DFT results

crystal; symmetry; case; method; result
ZrCo2Si2; I4/mmm, no. 139; -; PBEsol+DMFT; "largest screened d-shell local moment in the paramagnetic phase 0.122 Bohr magnetons; largest unscreened (instantaneous) d-shell local moment 1.353 Bohr magnetons; quasiparticle mass enhancement 1.233"
LiTiPtTl; F-43m, no. 216; -; PBEsol+DMFT; "largest screened d-shell local moment in the paramagnetic phase 0.000 Bohr magnetons; largest unscreened (instantaneous) d-shell local moment 1.649 Bohr magnetons"
TaCo; Pm-3m, no. 221; on the lattice of VCo; PBEsol+DMFT; "largest screened d-shell local moment in the paramagnetic phase 0.393 Bohr magnetons; largest unscreened (instantaneous) d-shell local moment 1.451 Bohr magnetons; quasiparticle mass enhancement 1.449"
SrRu2GeP; I4mm; -; PBEsol+DMFT; "largest screened d-shell local moment in the paramagnetic phase 0.072 Bohr magnetons; largest unscreened (instantaneous) d-shell local moment 1.427 Bohr magnetons; quasiparticle mass enhancement 1.107"
PtPdAgGa; P4mm, no. 99; on the lattice of PtPdAgAl; PBEsol+DMFT; "largest screened d-shell local moment in the paramagnetic phase 0.021 Bohr magnetons; largest unscreened (instantaneous) d-shell local moment 0.674 Bohr magnetons; quasiparticle mass enhancement 1.007"
Cd2Fe3Si; R-3m, no. 166; +0.8% biaxial strain in the (0001) plane; PBEsol+DMFT; "largest screened d-shell local moment in the paramagnetic phase 1.924 Bohr magnetons; largest unscreened (instantaneous) d-shell local moment 2.350 Bohr magnetons; quasiparticle mass enhancement 5.210"
V8Pd; I4/mmm, no. 139; at 1.5 GPa; PBEsol+DMFT; "largest screened d-shell local moment in the paramagnetic phase 0.222 Bohr magnetons; largest unscreened (instantaneous) d-shell local moment 1.918 Bohr magnetons; quasiparticle mass enhancement 1.292"
Zr2VC3; P-3m1, no. 164; on the lattice of Ta2VC3; PBEsol+DMFT; "largest screened d-shell local moment in the paramagnetic phase 0.138 Bohr magnetons; largest unscreened (instantaneous) d-shell local moment 1.707 Bohr magnetons; quasiparticle mass enhancement 1.104"
WTiSn2S8; C2/m, no. 12; -; PBEsol+DMFT; "largest screened d-shell local moment in the paramagnetic phase 0.070 Bohr magnetons; largest unscreened (instantaneous) d-shell local moment 1.442 Bohr magnetons; quasiparticle mass enhancement 1.026"
BaNiAs2; Cmcm, no. 63; -; PBEsol+DMFT; "largest screened d-shell local moment in the paramagnetic phase 0.099 Bohr magnetons; largest unscreened (instantaneous) d-shell local moment 1.001 Bohr magnetons; quasiparticle mass enhancement 1.236"
Na2MnO2; P-3m1; -; PBEsol+DMFT; "largest screened d-shell local moment in the paramagnetic phase 4.359 Bohr magnetons; largest unscreened (instantaneous) d-shell local moment 4.430 Bohr magnetons"
RhPdO2 delafossite; -; -2% uniaxial strain along [11-20]; PBEsol+DMFT; "largest screened d-shell local moment in the paramagnetic phase 0.105 Bohr magnetons; largest unscreened (instantaneous) d-shell local moment 1.033 Bohr magnetons; quasiparticle mass enhancement 1.276"
Ta2Ti2GeSi; P4mm, no. 99; -; PBEsol+DMFT; "largest screened d-shell local moment in the paramagnetic phase 0.206 Bohr magnetons; largest unscreened (instantaneous) d-shell local moment 1.650 Bohr magnetons; quasiparticle mass enhancement 1.186"
CaNi4O8; R-3m, no. 166; -; PBEsol+DMFT; "largest screened d-shell local moment in the paramagnetic phase 1.770 Bohr magnetons; largest unscreened (instantaneous) d-shell local moment 1.838 Bohr magnetons"
NiCo3GeSi3; R3, no. 146; -; PBEsol+DMFT; "largest screened d-shell local moment in the paramagnetic phase 0.080 Bohr magnetons; largest unscreened (instantaneous) d-shell local moment 1.326 Bohr magnetons; quasiparticle mass enhancement 1.228"
TiAgZnGa; P4mm, no. 99; -; PBEsol+DMFT; "largest screened d-shell local moment in the paramagnetic phase 0.249 Bohr magnetons; largest unscreened (instantaneous) d-shell local moment 1.690 Bohr magnetons; quasiparticle mass enhancement 1.221"
SrCaTi2N4; P4mm, no. 99; -; PBEsol+DMFT; "largest screened d-shell local moment in the paramagnetic phase 0.051 Bohr magnetons; largest unscreened (instantaneous) d-shell local moment 1.357 Bohr magnetons"
TaPd; P4/nmm, no. 129; -; PBEsol+DMFT; "largest screened d-shell local moment in the paramagnetic phase 0.020 Bohr magnetons; largest unscreened (instantaneous) d-shell local moment 0.820 Bohr magnetons; quasiparticle mass enhancement 1.008"
NbPtAl2; P4/mmm; -; PBEsol+DMFT; "largest screened d-shell local moment in the paramagnetic phase 0.110 Bohr magnetons; largest unscreened (instantaneous) d-shell local moment 1.712 Bohr magnetons; quasiparticle mass enhancement 1.082"
YNiAl2; P4/mmm, no. 123; -; PBEsol+DMFT; "largest screened d-shell local moment in the paramagnetic phase 0.113 Bohr magnetons; largest unscreened (instantaneous) d-shell local moment 1.039 Bohr magnetons; quasiparticle mass enhancement 1.183"
MgRhCu2; I-4m2, no. 119; -; PBEsol+DMFT; "largest screened d-shell local moment in the paramagnetic phase 0.073 Bohr magnetons; largest unscreened (instantaneous) d-shell local moment 1.008 Bohr magnetons; quasiparticle mass enhancement 1.095"
TaCo2P2; P-3m1; -; PBEsol+DMFT; "largest screened d-shell local moment in the paramagnetic phase 0.105 Bohr magnetons; largest unscreened (instantaneous) d-shell local moment 1.353 Bohr magnetons; quasiparticle mass enhancement 1.202"
AgNi2AlO4; I-42m; +1.2% biaxial strain in the (110) plane; PBEsol+DMFT; "largest screened d-shell local moment in the paramagnetic phase 1.898 Bohr magnetons; largest unscreened (instantaneous) d-shell local moment 1.930 Bohr magnetons"
Sr2Mn2OTe2F2; I4/mmm, no. 139; -0.5% uniaxial strain along [110]; PBEsol+DMFT; "largest screened d-shell local moment in the paramagnetic phase 4.788 Bohr magnetons; largest unscreened (instantaneous) d-shell local moment 4.810 Bohr magnetons"
TiWGe; P4/nmm, no. 129; -; PBEsol+DMFT; "largest screened d-shell local moment in the paramagnetic phase 0.160 Bohr magnetons; largest unscreened (instantaneous) d-shell local moment 1.639 Bohr magnetons; quasiparticle mass enhancement 1.111"
Bi2CrAlO6; R3, no. 146; on the lattice of Bi2CrGaO6; PBEsol+DMFT; "largest screened d-shell local moment in the paramagnetic phase 2.920 Bohr magnetons; largest unscreened (instantaneous) d-shell local moment 3.054 Bohr magnetons"
Zn3CuO4; Pm-3m; -; PBEsol+DMFT; "largest screened d-shell local moment in the paramagnetic phase 0.922 Bohr magnetons; largest unscreened (instantaneous) d-shell local moment 0.962 Bohr magnetons"
SrCo2Sn2; I4/mmm, no. 139; -; PBEsol+DMFT; "largest screened d-shell local moment in the paramagnetic phase 0.308 Bohr magnetons; largest unscreened (instantaneous) d-shell local moment 1.439 Bohr magnetons; quasiparticle mass enhancement 1.546"
RbAg2RhF6; R-3, no. 148; -; PBEsol+DMFT; "largest screened d-shell local moment in the paramagnetic phase 0.035 Bohr magnetons; largest unscreened (instantaneous) d-shell local moment 0.802 Bohr magnetons"
MnFe2Ni; I4/mmm, no. 139; -; PBEsol+DMFT; "largest screened d-shell local moment in the paramagnetic phase 1.614 Bohr magnetons; largest unscreened (instantaneous) d-shell local moment 2.556 Bohr magnetons; quasiparticle mass enhancement 2.947"
Ta2WRu; Fm-3m, no. 225; -; PBEsol+DMFT; "largest screened d-shell local moment in the paramagnetic phase 0.077 Bohr magnetons; largest unscreened (instantaneous) d-shell local moment 1.506 Bohr magnetons; quasiparticle mass enhancement 1.035"
YMnRuSi2; I-4m2, no. 119; -; PBEsol+DMFT; "largest screened d-shell local moment in the paramagnetic phase 2.607 Bohr magnetons; largest unscreened (instantaneous) d-shell local moment 2.984 Bohr magnetons"